{"formula": "an O vacancy with 2 N in place of 2 O beside it near the interface of amorphous SiO2 on amorphous InGaZnO4 (model 2)", "case": "0.5 Å into the amorphous InGaZnO4 from interface 1", "xc": "DFT-r2SCAN", "remark": "one site in one model; includes a wider rearrangement of the stack; a lower structure may be missing; not checked against measurements", "E_pass (N2 and O2 molecular references, < 0 if exothermic) at EF = E_midgap of amorphous InGaZnO4 [eV]": 8.75}
{"formula": "O vacancy with 2 of its neighboring O swapped for 2 N, near the a-HfO2/a-In2O3 interface", "case": "at a depth of 0.0 Å in amorphous HfO2 from interface 1", "xc": "DFT-r2SCAN", "remark": "one site in one model; a lower structure may be missing; includes a wider rearrangement of the stack; an unsure charge correction; not checked against measurements", "E_pass (N2 and O2 molecular references, < 0 if exothermic) at EF = E_midgap of amorphous In2O3 [eV]": 6.66}
{"formula": "O vacancy with 2 of its neighboring O swapped for 2 N, near the a-Al2O3/a-InGaZn4O7 interface", "case": "at a depth of 0.2 Å in amorphous Al2O3 from interface 1", "xc": "DFT-r2SCAN", "remark": "one site in one model; a nearby site is lower; a lower state of another sort isn't counted; a lower structure may be missing; includes a wider rearrangement of the stack; not checked against measurements", "E_pass (N2 and O2 molecular references, < 0 if exothermic) at EF = E_midgap of amorphous InGaZn4O7 [eV]": 8.55}
{"formula": "O vacancy with 2 of its neighboring O swapped for 2 N, near the a-Al2O3/a-InGaZnO4 interface", "case": "at a depth of 0.7 Å in amorphous InGaZnO4 from interface 2", "xc": "DFT-r2SCAN", "remark": "one site in one model; a lower structure may be missing; includes a wider rearrangement of the stack; an unsure charge correction; not checked against measurements", "E_pass (N2 and O2 molecular references, < 0 if exothermic) at EF = E_midgap of amorphous InGaZnO4 [eV]": 6.53}
{"formula": "O vacancy with 2 of its neighboring O swapped for 2 N, near the a-HfO2/a-In3GaZn2O8 interface", "case": "at a depth of 0.1 Å in amorphous HfO2 from interface 1", "xc": "DFT-HSE06", "remark": "one site in one model; a lower structure may be missing; the defect moves or rebonds away from this site; an unsure charge correction; not checked against measurements", "E_pass (N2 and O2 molecular references, < 0 if exothermic) at EF = E_midgap of amorphous In3GaZn2O8 [eV]": 6.90}